First-principles data

[r2SCAN's bands fitted to HSE06's (without spin-orbit coupling)] Ga₂BiS₄ (P4/nnc), temperature: 600, bands: hse06, carriers: electrons, doping: 19: HSE06 energy gap E_g of the underlying band structure = 3.27 eV
[r2SCAN's bands fitted to HSE06's (without spin-orbit coupling)] ordered CuIn₀.₅Ga₀.₅Te₂ (I-4), temperature: 600, bands: hse06, carriers: holes, doping: 19: HSE06 energy gap E_g of the underlying band structure = 1.16 eV
[r2SCAN's bands fitted to HSE06's (without spin-orbit coupling)] SnBeSb₂ (I-42d), temperature: 900, bands: hse06, carriers: holes, doping: 19: HSE06 energy gap E_g of the underlying band structure = 0.47 eV
[r2SCAN's bands fitted to HSE06's (without spin-orbit coupling)] CuCaSF (P4/nmm), temperature: 300, bands: hse06, carriers: electrons, doping: 19: HSE06 energy gap E_g of the underlying band structure = 2.91 eV
[r2SCAN's bands fitted to HSE06's (without spin-orbit coupling)] Cd2GeSiP4 (I-4), temperature: 600, bands: hse06, carriers: holes, doping: 19: HSE06 energy gap E_g of the underlying band structure = 2.08 eV
[r2SCAN's bands fitted to HSE06's (without spin-orbit coupling)] Y2ScN3 (P-3m1), temperature: 300, bands: hse06, carriers: electrons, doping: 19: HSE06 energy gap E_g of the underlying band structure = 0.99 eV
[r2SCAN's bands fitted to HSE06's (without spin-orbit coupling)] Bi2TeS2 (R-3m), temperature: 600, bands: hse06, carriers: electrons, doping: 19: HSE06 energy gap E_g of the underlying band structure = 1.73 eV
[r2SCAN's bands fitted to HSE06's (without spin-orbit coupling)] Pb2Bi2O2S3 (C2/m), temperature: 900, bands: hse06, carriers: electrons, doping: 19: HSE06 energy gap E_g of the underlying band structure = 1.56 eV